Calculated properties

compound & case & theory & remark & ε_vert(-1→-2) − E_VBM(GaN) [eV] & E_relax after vertical transition (-1 → -2) [eV] & ε_vert(-2→-1) − E_VBM(GaN) [eV] & E_relax after vertical transition (-2 → -1) [eV] & mass-weighted displacement ΔQ between charge states -1 and -2 [amu^½ Å] \\
\hline
Ga vacancy (V_Ga) near the heterojunction of pseudomorphic Al₀.₅Ga₀.₅N with GaN(0001) & 3.5 Å into the Al₀.₅Ga₀.₅N from interface 2, the N-face (0001̄) of GaN against Al₀.₅Ga₀.₅N, site bonded to 4 N & HSE & one site in one model; this method missed its lab check & 2.27 & 0.61 & 1.10 & 0.56 & 1.5 \\